CaCoCO2 (space group P4/mmm); CHGNet 0.3.0 (machine-learned potential); Voigt–Reuss–Hill shear modulus 49.65 GPa; E$_{VRH}$ 133.7 GPa; single-crystal elastic constant C11 166.8 GPa; single-crystal elastic constant C12 87.59 GPa; single-crystal elastic constant C13 113.6 GPa; single-crystal elastic constant C33 514.6 GPa